## CrGe$_2$LiO$_6$ pyroxene
r2SCAN+U shifted to the HSE06 gap results
onset of direct absorption at 1 per μm: 4.81 eV
computed onset above band gap: 0.20 eV
onset of direct absorption at 10 per μm: 6.31 eV
direct absorption at 589 nm: 0.00 per μm
efficiency of an ideal solar cell 0.5 μm thick by direct absorption: 0.0 %

## monoclinic BrClSi in Cc
r2SCAN+rVV10 results
volume: 32.0 Å³/atom

## monoclinic AuLa$_4$Pt in P2$_1$/m
r2SCAN meta-GGA results
net magnetic moment: 0.00 μB/atom

## PdSe in P63/mmc
r2SCAN meta-GGA results
unscreened plasma energy of free electrons: 4.93 eV
least unscreened plasma energy over polarisations: 4.27 eV
lowest plasmon: 10.79 eV
plasmonic quality −ε1/ε2 at 633 nm: 1.3
sunlight absorbed by an opaque piece: 25 %
daylight through a 10 nm film: 40 %